formula  space group  method  calculated E_gap [eV]
Zn2GeSiN4  I-4  DFT-HSE06  4.0
Ba2CdAs2  Pmmn  DD-RSH-CAM with spin-orbit coupling  1.0
Ta14AuS2  I4/mmm  DFT-r2SCAN  0.0
Ge3P2Se3  R3m  r²SCAN+D4  0.6